Crystal	Symmetry	Case	Functional	Theoretical E_gap [eV]
Cu2TaNbS6	Pmc21	uniaxially strained by +1.6% along [010], zero transverse strain	PBE	0.32
GeSiO4	P321	-	PBE0@PBE	6.56